Calculated properties

## 2H-TaS2
r2SCAN+D3(BJ) results
calculated band gap: 0.0 eV

## CuZn2GaS4 (space group I-42m), Al_{Zn}, site fraction 1/8
r2SCAN results
substitution energy: 1.2 eV

## WTiO4 (100) surface (space group I-4m2), 7.7 Å thick
WC results
remark: doubtful
density of states within about 0.2 eV of the Fermi level: 0.130 states/eV per atom

## Si3As4 (space group P-43m), neutral As-on-Si antisite, 28-atom cell, Si-rich
LDA results
formation energy: 0.7 eV

## Li2CaNb2O7 (space group Cmcm)
MACE-MPA-0+D3(BJ) (machine-learned potential) results
highest zone-centre vibration of the computed cell: 870.9 cm⁻¹

## Mg3Se2S (space group Cmc21)
MACE-MPA-0 (machine-learned potential) results
elastic Debye temperature: 279.6 K

## Li6AsPO8 (space group Pm)
PBE results
mean electron effective mass: 0.78 m_e

## ordered CaCl1.5Br0.5 (11-20) surface (space group P-6m2), 7.1 Å thick
PBE0@PBE results
calculated smallest direct gap: 6.207 eV